First-principles data

CdMgSTe in R3m, +2% biaxial strain in the (10-10) plane
functional: DFT (PBE)
strain along the (10-10) plane normal: -1.807 %